r²SCAN on HSE06 geometries predicts that a defect pair of the N vacancy and a C dopant on a B site in h-BN (at the measured lattice, charge -1, spin 1/2, about C1 symmetry, nucleus: B with 3 N at 1.42 to 1.47 Å, 2.42 Å from the atom with the most spin) (remark: this charge is never the stable one) has an e²qQ/h for ¹¹B of 3.70 MHz and a Voronoi spin population of the atom of 0.029 electrons.